First-principles data

At the DFT-r2SCAN level, Fe4Al2C (I41/amd) shows a G of 86 GPa and a Young's modulus of 217 GPa.
According to DFT-r2SCAN, intermetallic YCuAl2(01-12) surface (R-3m, No. 166) (remark: on (01−12), nearest to Al and Y) has an energy of dissociatively adsorbed CH4 with adjacent fragments, using the r²SCAN functional of 0.36 eV.
At the HSE06+D3 level, Cu2BeGeTe4 (I-4, No. 82) shows an atomic volume of 24.4 Å³ per atom.
According to DFT-r2SCAN, Zr4BN3(201) surface (Cmmm, No. 65) has a surface energy of 1.53 J m-2.
According to DFT-r2SCAN, ordered NiGe0.125Si0.875(011) surface (P-1, No. 2) (non-spin-polarized) has a surface energy of 1.85 J m-2.
At the DFT-r2SCAN level, intermetallic HfNi4Pd(100) surface (F-43m, No. 216) shows a surface energy of 2.41 J m-2.
At the DFT-HSE06 level, the thallium oxide Tl2O (R-3m, No. 166) shows a calculated energy band gap of 1.06 eV.
According to DFT-r2SCAN, Ca16AgSi7O32 (Cm, No. 8) has a formation energy per atom of -3.11 eV atom⁻¹.
According to DFT-r2SCAN, Y3Al (Pm-3m) has a formation energy per atom of -0.19 eV atom⁻¹.
According to DFT-r2SCAN, a (131)-oriented surface of manganese iron germanide Mn4FeGe (Cmmm, No. 65) has a work function φ of 4.29 eV.
According to DFT-HSE06, Ra2HoAsO6 (Fm-3m, No. 225) (remark: 4f levels left out) has a calculated energy band gap of 4.82 eV.
According to DFT-r2SCAN, a (111)-oriented surface of lead gallium oxide PbGa2O4 (Ama2, No. 40) has a surface energy of 1.06 J m-2.
According to DFT-r2SCAN, ordered Mg0.75Cd0.25S (P-43m, No. 215) has a formation energy per atom of -1.44 eV atom⁻¹.
According to HSE06 with spin-orbit coupling, KSbO2 (C2/c) has a calculated energy band gap of 2.90 eV.
At the r2SCAN+rVV10 level, Ag2MgSiS4 (Pc, No. 7) shows a G of 16 GPa and a Young's modulus of 44 GPa.
According to RPBE, intermetallic SrNiAl2(010) surface (Cmcm, No. 63) (remark: on (010), next to Sr) has a dissociative adsorption barrier of gas-phase H2 (RPBE) of 0.14 eV and a RPBE transition-state energy for H2 dissociation of 0.14 eV.
At the r2SCAN, against HSE06's band edges level, the point defect Cu_{i} in ordered Zr0.75Ti0.25O2 (I-42m, No. 121) shows a defect donor level below the conduction band edge of 0.89 eV and a min(ET − EV, EC − ET) for the deepest defect level of 2.50 eV.
According to DFT-r2SCAN, Na4MgSi2Se6 (C2, No. 5) has an atomic volume of 23.6 Å³ per atom.
At the DFT-r2SCAN level, the titanium boride TiB (Cmcm, No. 63) shows a G of 203 GPa and a Young's modulus of 463 GPa. When TiB (Pnma) is measured, the Young's modulus is 371 GPa.
According to DFT-r2SCAN, the point defect Cl_{i} in Ti4C3N (Pm-3m, No. 221) (remark: with one C atom pushed out of its site) has an effective volume of one added chlorine atom of 20.3 Å³.
At the DFT-r2SCAN level, Mo6Co7 mu phase(0001) surface shows an energy of chlorine adsorption with the regularized-restored SCAN (r²SCAN) functional of -2.142 eV.
According to DFT-r2SCAN, intermetallic Ti2Be2Ga(301) surface (P4/mbm, No. 127) has a surface energy of 2.38 J m-2.
According to r2SCAN+rVV10, SrGeSe2(100) surface (P2_1/c, No. 14) has a surface energy of 0.46 J m-2.
At the DFT-r2SCAN level, interstitial H in HoCu4Be (P-6m2) (remark: 4f moments left out) shows a binding energy for single-H insertion of 0.19 eV, an effective volume of one added hydrogen atom of 2.0 Å³ and a change in the cell's net magnetic moment due to a single hydrogen interstitial of 0.00 μB.
According to DFT-r2SCAN, the (1-11) surface of Lu7Y8CuO16(O2)8 (P1) (remark: may be polar) has a surface energy of 1.19 J m-2.
According to DFT-r2SCAN, ZnFeGaO4 (Imma) has a formation energy per atom of -1.82 eV atom⁻¹.
According to the study of doping limits (r2SCAN, against HSE06's band edges), the cesium copper oxide CsCuO (I4/mmm, No. 139) has a p-type pinning energy relative to the VBM of -0.73 eV and an n-type Fermi-level limit below EC of -0.17 eV.
According to DFT-HSE06, CaCoGe2O6 (C2/c, No. 15) has a calculated direct gap Eg^dir of 3.34 eV.
At the DFT-r2SCAN level, the lanthanum platinum germanide La2Pt3Ge (R-3m, No. 166) shows a formation energy per atom of -1.05 eV atom⁻¹.
At the DFT-PBEsol level, the hafnium sulfide Hf2S (P6_3/mmc, No. 194) shows a G of 80 GPa and a Young's modulus of 201 GPa.
At the r2SCAN+rVV10 level, Na3GdI3Br3 (Cm, No. 8) shows a G of 9 GPa and a Young's modulus of 22 GPa.
According to HSE06+D3, Ag2CdGeTe2Se2 (C2, No. 5) has an atomic volume of 27.8 Å³ per atom.